Calculated properties

According to r²SCAN, Zr2TaSi2 [Immm] has a formation energy of -0.7 eV/atom.
At the r2SCAN+D4 level, HTeO3 [Pna21] shows a formation energy of -1.1 eV/atom.
At the r2SCAN+rVV10 level, Ga7As3O18 [P2/m] shows a formation energy of -1.8 eV/atom.
When GeSe (Pnma) is measured, the formation enthalpy is -50.3 kJ/mol (298.15 K). At the r2SCAN+D4 level, rhombohedral GeSe shows a formation energy of -0.2 eV/atom.
At the r²SCAN level, Ti11Mo5N15 [P3m1] shows a formation energy of -1.5 eV/atom.
At the HSEsol level, Li10Mg4MoN8 [I-4m2] shows a formation energy of -0.7 eV/atom.
According to r2SCAN+rVV10, Hg7SnAs4I6 [P213] has a formation energy of -0.3 eV/atom.
According to HSE, Al2Rh4O9 [P-3c1] has a formation energy of -1.6 eV/atom.
At the r²SCAN level, Sr3Cu2O6 [I4/mmm] shows a formation energy of -2.0 eV/atom.
According to r²SCAN, Nb2Ag2Hg7Pb5S4 [Pm] has a formation energy of -0.4 eV/atom.
According to r²SCAN, KSbO2 [C2/c] has a formation energy of -1.7 eV/atom.
At the r²SCAN level, LaWO4 [Cmc21] shows a formation energy of -3.0 eV/atom.
At the r²SCAN level, Sc3Al [Pm-3m] shows a formation energy of -0.3 eV/atom.
At the r2SCAN+rVV10 level, HgBe2Te3 [Imm2] shows a formation energy of -0.3 eV/atom.
According to r²SCAN, Cu3Be8Si [P3m1] has a formation energy of 0.0 eV/atom.
At the r²SCAN level, ScHf2Ti6N9 [R-3] shows a formation energy of -2.0 eV/atom.